With rev-vdW-DF2, we obtain for an ordered monolayer of the thiol C7H8S (R-SH → RS* + H*, R = benzyl, H* on a surface anion) on uncovered (110) surface of TiO2 with the rutile structure (coverage 2.61 molecules nm⁻², 1 per surface cell) (remark: this kind of calculation missed its lab check; sensitive to the slab's thickness) a film thickness from the topmost atom of the uncoated substrate to the topmost atom of the monolayer, ignoring hydrogen of 4.3 Å.
With rev-vdW-DF2, we obtain for an ordered monolayer of the carboxylic acid C8H8O2 (R-COOH → RCOO* + H*, R = benzyl, H* on a surface anion) on uncovered (110) surface of SnO2 with the rutile structure (coverage 2.33 molecules nm⁻², 1 per surface cell) (remark: this kind of calculation missed its lab check; sensitive to the slab's thickness) a film thickness from the topmost atom of the uncoated substrate to the topmost atom of the monolayer, ignoring hydrogen of 4.1 Å.
With rev-vdW-DF2, we obtain for an ordered monolayer of the phosphonic acid C4H11O3P (R-PO(OH)2 → RPO3H* + H*, R = butyl, H* on a surface anion) on pristine m-ZrO2(001) (coverage 2.48 molecules nm⁻², 2 per surface cell) (remark: this kind of calculation missed its lab check; protons moved, so the layer isn't quite the equation's product; includes a rearrangement of the surface) a film thickness from the topmost atom of the uncoated substrate to the topmost atom of the monolayer, ignoring hydrogen of 4.4 Å.